Computed values

compound	space group	theory	net magnetic moment [μB per atom]
Cu4BaO3	I-4	DFT (r2SCAN)	0.00